Simulation summary

formula & space group & case & functional & result \\
\hline
TiPb$_9$O$_{11}$ & P4 & - & a photovoltaic cell's simulation (drift-diffusion, with HSE06's gap and AMSET on r2SCAN's bands) & cell efficiency under the laser at 405 nm 34.7 %; fill factor under the laser at 405 nm 73 %; short-circuit current per watt under the laser at 405 nm 273 mA/W; open-circuit voltage under the laser at 405 nm 1.73 V \\
SbI$_2$Cl & P-1 & light: 405, lifetime: 1, gap: HSE06, bands: semilocal & a photovoltaic cell's simulation (drift-diffusion, with HSE06's gap and AMSET on r2SCAN's bands) & cell efficiency under the laser at 405 nm 61.8 %; open-circuit voltage under the laser at 405 nm 2.14 V; short-circuit current per watt under the laser at 405 nm 323 mA/W; fill factor under the laser at 405 nm 89 % \\